formula	symmetry	system	functional	result	measured
Sr$_{2}$FeTiO$_{6}$	P4/mmm	neutral vacant O site, μ_O at the O-rich limit	r2SCAN+U	defect formation enthalpy ΔH$_{f}$ 0.84 eV	-
CaPbCl$_{6}$	P312	-	r2SCAN+rVV10	net magnetic moment μ 0.00 μB per atom	-
Ga2Hf5N6	R-3m	-	DFT (r2SCAN)	cell volume per atom 13.2 A^3/atom	-
InGa2AlAs4	Pmn21	-	hybrid DFT (HSE06)	theoretical minimum direct band gap 1.42 eV	-
−0.5%-strained cubic SiC(111) with its carbon face terminated by equal fractions of CH$_{3}$, hydrogen and nitrogen	-	-	our DFT code (r2SCAN)	E$_{vac}$ − E$_{VBM}$ 4.75 eV; electron affinity energy 3.07 eV	-
InAlI$_{4}$	I$\bar{4}$2m	-	HSE06+D3	cell volume per atom 40.8 A^3/atom	-
TaRhGe	Pnma	-	DFT (r2SCAN)	density 12.95 g/cm^3; energy above the convex hull of competing phases 27 meV per atom; atomisation energy per atom 6.35 eV per atom; total density of states (TDOS) at E$_{F}$ 0.17 per eV per atom	-
fourfold-coordinated vacancy adjacent to Nb and Sr in HfO$_{2}$ at Δμ(O) = −4 eV	-	-	VASP (PBEsol, Makov-Payne)	first-electron thermal trap depth below the CBM 1.60 eV; effective U 0.502 eV	-
scheelite-type HfSiO4	I41/a	-	DFT (r2SCAN)	density 7.71 g/cm^3; atomisation energy per atom 7.11 eV per atom	density 7.76 g/cm³ (scheelite type)
Pb$_{5}$Mg$_{2}$O$_{12}$	C2/m	-	r2SCAN+rVV10	density 7.93 g/cm^3; energy above the convex hull of competing phases 123 meV per atom; atomisation energy per atom 4.15 eV per atom	-
BiIrWO$_{6}$	P2$_{1}$/c	-	DFT (r2SCAN)	net magnetic moment μ 0.00 μB per atom	-
Be$_{7}$Te$_{5}$Se$_{2}$	P2$_{1}$	-	DFT (r2SCAN)	electronic contribution to the dielectric constant from r2SCAN 6.58	-
sodium molybdate	Fddd	-	DFT (r2SCAN)	electronic contribution to the dielectric constant from r2SCAN 2.65	-
BaMnCuP$_{2}$	I$\bar{4}$m2	-	r2SCAN+rVV10	min(E$_{non}$-FM) − E$_{FM}$ 46 meV per magnetic atom	-
SiO2: α-quartz with 2 C, 1 O and 2 H added, structure a7edff	-	-	our DFT code (PBEsol)	net change in energy since the start -0.39 eV	-
Cs$_{2}$Cu$_{7}$Se$_{6}$	C222	-	DFT (r2SCAN)	formation energy -0.46 eV per atom	-